Computed values

1. t-phase ZrO₂ (P42/nmc) doped with 3.12% Sc (cation-site basis) and 1.56% H (anion-site basis), zero external stress, random alloy modelled by one Zr₃₁ScO₆₃H SQS: DFT-PBEsol (remark: not checked against measurements) orientationally averaged ε_∞ 5.59
2. reaction Ru(Me-amd)2(CO)2* → Ru(Me-amd)(CO)2* + Me-amd* on Ru(0001), Me-amd: N,N'-dimethylacetamidinate: harmonic transition-state theory on rev-vdW-DF2 (remark: this method missed its lab check on barriers; DFT didn't follow the whole path) lg(k_fwd/s⁻¹) at 200 °C 10.3, lg(k_fwd/s⁻¹) at 300 °C 10.9, lg(k_fwd/s⁻¹) at 400 °C 11.4
3. β-gallium sesquioxide, Li–F defect pair (Li_Ga–F_O), charge +1, spin 1, on the Ga site with 4 O at a mean 1.84 Å and the O site with 3 Ga at a mean 1.91 Å, about Cs symmetry, nucleus: O with 2 Ga at 1.89 to 2.01 Å and 1 Li at 1.93 Å, with the most spin, mean of 2 alike: r²SCAN on HSE06 geometries (remark: in a test radical the isotropic part was over 25% off the all-electron value) isotropic hyperfine parameter a for ¹⁷O -51.4 MHz, A_dip(¹⁷O) (A∥ = A_iso + 2A_dip) -57.6 MHz
4. ordered Mg₀.₂₅Zn₀.₇₅Se (P-43m, cubic), Sc substituting for Mg (Sc_Mg), atomically ordered alloy: DD-RSH-CAM (remark: this method missed its lab check on levels) E_ZPL (hole capture, initial charge 0) 3.13 eV, lattice reorganization energy λ (h⁺ capture, initial q = 0) 0.32 eV, average phonon energy for hole capture in charge state 0 25 meV, lower bound on the HR factor for hole capture at charge 0 12.5, crossing-point barrier for nonradiative multiphonon hole capture by the center in charge state 0 6.27 eV, emission maximum assuming radiative hole capture by a center of charge 0 2.81 eV
5. amorphous 5:1:3 indium-gallium-zinc oxide, In atom (neighbours O at 2.03, 2.09, 2.12 and 2.39 Å; H at 1.80 Å; nearest metal Zn at 3.25 Å; 1.8 Å from the defect) at an O vacancy holding two H (charge 0; as two H on metals; the missing O was bonded to 2 In, 1 Ga and 1 Zn; nearest metals Zn at 2.1 Å, Ga at 2.1 Å, In at 2.2 Å, In at 2.3 Å and In at 3.4 Å): LAK ΔSCF on r²SCAN geometries (remark: not checked against measurements; a learned potential made the glass) core-electron binding energy shift ΔCEBE of In 3d from the In mean in the defect-free film -0.43 eV
6. amorphous InGaZnO4 with 6.9 OH per nm², band of the rock of CH3 bonded to Sn (the higher in wavenumber of 2 such; 2 modes per cell) at the reacting site after the step O-SnMe3* + H2O → O-SnMe2(OH)* + CH4 (earlier: SnMe4 binds at O-H and loses Me as CH4), 1.2 nm² cell: r²SCAN+rVV10 (remark: such values missed their lab check in r2SCAN+rVV10; one small patch, and a learned potential made the glass; the product may have lower forms) lowest harmonic frequency in the band 800 cm-1, maximum harmonic wavenumber among the band's modes 823 cm-1, band position in the harmonic approximation with the electric vector perpendicular to the surface 805 cm-1, harmonic frequency ω as probed by a surface-parallel IR field 820 cm-1
7. tetragonal (P42/nmc) HfO₂:La with La at a cation-site fraction of 6.25% and compensating V_O at an O-site fraction of 1.56%, in-plane lattice fixed to the polar phase's (111) plane at +3% biaxial strain, most stable orientation of this phase, one Hf₃₀La₂O₆₃ special quasirandom structure: HSE06 on r²SCAN+rVV10 geometries (remark: the same calculation in r2SCAN+rVV10 missed its lab check; the tetragonal cell is distorted, and is tetragonal only on average) energy relative to the polar o-phase (Pca2_1) film -3.9 meV per formula unit
8. bare (0001)-oriented cobalt surface, N atom (bonded to 3 F, and to Co of the surface) of intact adsorbed NF3, adsorbate coverage of 1.19 per nm²: RPBE ΔSCF on r²SCAN+rVV10 geometries (remark: its lab check passed, but had no case like this; at best metastable, as a reacted form is lower) binding energy of the N 1s photoemission line (zero at the Fermi level, calibrated using one measured line) 404.46 eV
9. AlH(CH3)Cl adsorbed on Al-terminated NiAl(100): detailed balance with unit sticking on optB88-vdW//rev-vdW-DF2 (remark: the same calculation in rev-vdW-DF2 missed its lab check on binding energies) log10 k_des (s⁻¹) at 200 °C -9.0, log10 k_des (s⁻¹) at 300 °C -4.4, log10 k_des (s⁻¹) at 400 °C -1.2
10. gaseous Ir(SiH2Cl)(hfac)Cl(CO)2, hfac: hexafluoroacetylacetonate: ωB97X-D3(BJ) permanent dipole moment 2.45 D
11. Zr₂Al₂O₇ (amorphous), one Kr atom, at one cell's bottleneck, in a ring of 2 Al, 3 Zr and 5 O atoms, centred 1.44 Å from the nearest atom of the undisturbed glass, closest contact Kr to O 2.47 Å: PBE0-D3(BJ) on r²SCAN+rVV10 geometries (remark: not checked against measurements; a learned potential made the glass; bonds of the glass change; a lower path may be missing) permeation barrier (highest point on the lowest-barrier path through the glass, relative to the free gas) 6.98 eV, activation energy for diffusion, from the most stable site to the top of the easiest path through the glass 4.59 eV
12. (10-10) face of beta-Si₃N₄, initially pristine, after hydrogen adsorption to a coverage of 9.1 atoms per nm², reaction 1/2 H2(g) → H(surface), 1.32 nm^2 surface supercell: RPBE//r²SCAN+rVV10 (remark: not checked against measurements; a rebuilt layer, which a real surface needn't reach) average ΔE of reaction over the coverage range from zero to the present coverage -1.39 eV, mean energy change of the reaction on going from 6.0 nm⁻² to this coverage -1.25 eV
13. Al diffusion along the Σ11 (332)[1-10] symmetric tilt grain boundary in fcc Cu: DFT-PBEsol (remark: the same calculation in r2SCAN missed its lab check) Al_Cu–V_Cu pair migration barrier along [1-10] 0.76 eV, Al_Cu–V_Cu pair migration barrier along [11-3] 1.21 eV, E_m^[1-10] (Al interstitial/interstitialcy) 0.68 eV
14. hydroxylated m-HfO₂(-111) with 2.3 terminal and 2.3 bridging OH groups per nm², band of the C-C stretch of CH bonded to two C and Hf (mixed with the bend of CH bonded to two C and Hf; the higher in wavenumber of 2 such; 4 modes per cell) at the reacting site after the step O-H* + HfCp2Cl2 → O-Hf(C5H5)2Cl* + HCl, supercell cross-section 1.3 nm²: r²SCAN+rVV10 (remark: the product may have lower forms) mean bond length ⟨r⟩ of the stretching bonds 1.415 Å, axial component of the bond's Cartesian interatomic force constant 29.1 eV/Å², proportion of the band due to the named motion 80 %
15. rhombohedral lanthanum aluminium oxide, Zn interstitial defect (Znᵢ): DFT-r2SCAN QTAIM charge of the Zn atom with the defect in the +2 charge state 1.21 e, QTAIM charge of the Zn atom with the defect in the +1 charge state 1.03 e, QTAIM charge of the Zn atom with the defect in the -1 charge state 0.48 e
16. O vacancy with one H inside, in amorphous GaZnO (cation ratio Ga:Zn = 5:1): DD-PBE0 (remark: a learned potential made the glass; not checked against measurements; leaves out levels buried in the valence band) σ(occupied KS defect level) over sites, q = -1 0.25 eV